r²SCAN+rVV10 gives a SrRuO3/t-KNbO3 (P4mm)/SrRuO3 (001) junction with RuO2-terminated electrodes at zero bias (short circuit) (17 cation planes thick, ending in KO, cubic perovskite SrRuO3 strained to fit the film, abrupt single-domain model, planes counted from the interface that the polarization points away from) (remark: not checked against measurements) a Fermi-level density of states of cation layer 7 of 2.6e-06 per eV per cation, a Fermi-level density of states of cation layer 8 of 7.7e-06 per eV per cation, a Fermi-level density of states of cation layer 9 of 3.4e-07 per eV per cation, a Fermi-level density of states of cation layer 10 of 1.2e-05 per eV per cation, a Fermi-level density of states of cation layer 11 of 1.3e-06 per eV per cation and a Fermi-level density of states of cation layer 12 of 0.00021 per eV per cation.

r²SCAN+rVV10 gives a shorted capacitor of tetragonal (P4mm) KNbO3 (001) between Ni-ended NiAl(001) electrodes (17 cation planes thick, ending in NbO2, CsCl-type NiAl strained to fit the film, abrupt single-domain model, planes counted from the interface that the polarization points away from) (remark: not checked against measurements) a Fermi-level density of states of cation layer 7 of 0.029 per eV per cation, a Fermi-level density of states of cation layer 8 of 0.00080 per eV per cation, a Fermi-level density of states of cation layer 9 of 0.076 per eV per cation, a Fermi-level density of states of cation layer 10 of 0.0018 per eV per cation, a Fermi-level density of states of cation layer 11 of 0.18 per eV per cation and a Fermi-level density of states of cation layer 12 of 0.0032 per eV per cation.